Calculated properties

Q: What does r2SCAN+rVV10 give for C₁₁H₁₀BrN₃O (P1̄)?
A: The Pugh's ratio B/G is 2.47, the longitudinal sound velocity is 3.45 km/s, the transverse speed of sound is 1.77 km/s, the mean acoustic wave velocity is 1.98 km/s, the Θ_D is 274 K and the minimum lattice thermal conductivity is 0.84 W/m·K.

Q: What does r2SCAN give for AgPuF₅ (C2/c)?
A: The hole mass along an axis tilted 15° from [101̄] is 6.6 m_e, the effective mass of holes in the b direction is 12 m_e and the [101] hole mass is 18 m_e.

Task: estimate the r2SCAN+U result for Ag₂Cu₃F₁₀ (P1).
Answer: energy above the convex hull 87 meV per atom and mass density 5.14 g/cm³

Task: estimate the r2SCAN result for Hf2TiN2 (C2/m).
Answer: mean Bader atomic volume of hafnium 14.1 Å^3, mean Bader atomic volume of titanium 13.2 Å^3 and mean Bader atomic volume of nitrogen 11.9 Å^3

Q: What does r2SCAN give for YAg2SbSe4 (P2/m)?
A: The nearest-neighbour bond length d(Ag–Se) is 2.87 Å, the nearest-neighbour bond length d(Y–Se) is 2.87 Å and the nearest-neighbour bond length d(Sb–Se) is 2.88 Å.

Q: What does r2SCAN give for Ca₈InSn₂ (C2/m)?
A: The N(E_F) with SOC is 0.46 per eV per atom.

Q: What does r2SCAN give for HfFe₄Ag (F4̄3m)?
A: The volume per atom is 14.1 Å³ per atom.

Task: estimate the r2SCAN+SOC result for KAcZn₂H₈ (P3̄).
Answer: valence-band spin splitting 0.00 meV, spin-splitting parameter α of the valence band 0.00 eV Å, conduction band spin-splitting energy 0.00 meV and conduction band spin splitting parameter α_c 0.00 eV Å